Simulation summary

compound, space group, theory, result
RuLaCa₂O₆, P-1, r2SCAN shifted to the HSE06 gap, n_∞ 2.20; electronic part of the relative permittivity (ε_el) 4.82; index of refraction at 589 nm 2.31; Δn(λ → ∞) 0.059; optical anisotropy Δn (589 nm) 0.078; direct absorption onset at α = 1 μm⁻¹ 2.94 eV
Sn₄Pt₂Pd, C2/m, r2SCAN, hyperbolic bandwidth 0.00 eV; mean interband ε″ (800–2500 nm) 42
Rb2Se3O7, P-1, r2SCAN, density of states effective mass for electrons 8.6 mₑ; effective density of states in the conduction band at room temperature 6.3e+20 per cm³; energy separation between the two lowest conduction bands 0.00 eV; hole effective mass 9.2 mₑ; hole density-of-states effective mass 8.7 mₑ; 300 K effective density of valence-band states N_V 6.5e+20 per cm³
Cs5FeO4, P21/c, r2SCAN+U+rVV10, energy above the convex hull 0.0 meV per atom; crystallographic density D_x 5.08 g/cc
PdRhLaP₂, P4/nmm, r2SCAN, real part of the relative permittivity at 633 nm -0.72; imaginary part of the dielectric function at 633 nm 12
C₁₆H₂₆B₂N₂O₈, P1, r2SCAN+rVV10, mean atoms-in-molecules (AIM) basin volume for C 9.0 Å³; mean atoms-in-molecules (AIM) basin volume for H 4.9 Å³; mean atoms-in-molecules (AIM) basin volume for B 2.1 Å³; mean atoms-in-molecules (AIM) basin volume for O 18.2 Å³; mean atoms-in-molecules (AIM) basin volume for N 10.5 Å³
V₂TiCrO₁₀, P-4m2, r2SCAN+rVV10, V_zz(Cr) 3.48 ×10²¹ V/m²; η of the EFG at Cr 0.00; unsigned quadrupole coupling constant (QCC) of Cr 12.6 MHz; highest Cr NQR frequency 6.30 MHz; V_zz(Ti) 2.87 ×10²¹ V/m²; η of the EFG at Ti 0.00
AuNaCs, I4/mmm, r2SCAN, mean atoms-in-molecules (AIM) basin volume for Cs 46.5 Å³; mean atoms-in-molecules (AIM) basin volume for Na 13.5 Å³; mean atoms-in-molecules (AIM) basin volume for Au 53.9 Å³